Calculations on Cu4TiS4 (space group I-42m) with HSEsol yield a calculated band gap of 2.38 eV.
Calculations on MoV3Lu4O14 (space group #166) with r2SCAN+U yield a ΔH_f of -3.11 eV per atom.
With r2SCAN meta-GGA, we obtain for Li2HSCl (space group #62) a volume of 17.8 Å³/atom.
Calculations on Fe2Li2OSe3 (space group #5) with r2SCAN meta-GGA yield an energy by which FM order is favored over the best competing order of -432 meV per magnetic atom.
With rev-vdW-DF2, we obtain for Si2BrF7 (space group #8) a ρ_calc of 2.30 g/cm³ and a formation energy ΔE_cp relative to the most competing phases of 16 meV per atom.
With r2SCAN meta-GGA, we obtain for Sc2MgPbO5 (space group #63) a volume of 12.2 Å³/atom.
With r2SCAN+rVV10, we obtain for TcOCl2·2H2O (space group #12) a ΔH_f of -1.12 eV per atom.
Calculations on Ba2MgBiN (space group P4/mmm) with r2SCAN+rVV10 yield a volume of 28.4 Å³/atom.
With r2SCAN meta-GGA, we obtain for FeCu2O4 (space group #227) a ΔH_f of -1.02 eV per atom.
With r2SCAN+U, we obtain for VInF3 (space group #12) a largest site-resolved magnetic moment of 2.24 μB, a magnetisation μ_0M of 0.00 T and an energy by which FM order is favored over the best competing order of -32 meV per magnetic atom.
Calculations on VCaNaF5 (space group #12) with r2SCAN meta-GGA yield a largest site-resolved magnetic moment of 2.20 μB, a magnetisation μ_0M of 0.00 T and an energy by which FM order is favored over the best competing order of -72 meV per magnetic atom.
Calculations on CdCu2SiS4 (space group #31) with r2SCAN meta-GGA yield a total magnetic moment per atom of 0.00 Bohr magnetons per atom.
With r2SCAN meta-GGA, we obtain for Cu2BaO3 (space group #141) a current spin polarization P (maximized over direction) of 0.0 %, a maximum altermagnetic splitting ΔE_max of 0.00 eV, an average AM spin splitting of 0.000 eV and a stabilization energy of the best altermagnetic state over the best non-altermagnetic state of -8.8 meV per magnetic atom.
Calculations on Fe2YNaO6 (space group #31) with r2SCAN+U yield a largest site-resolved magnetic moment of 3.67 μB, a magnetisation μ_0M of 0.89 T, an absolute spin polarisation at the Fermi level of 100 % and an energy by which FM order is favored over the best competing order of 4 meV per magnetic atom.
With r2SCAN+rVV10, we obtain for PdI2Br (space group #70) a calculated band gap of 0.10 eV.
Calculations on TiMnO2F2 (space group #47) with r2SCAN+U yield a calculated direct band gap of 1.37 eV.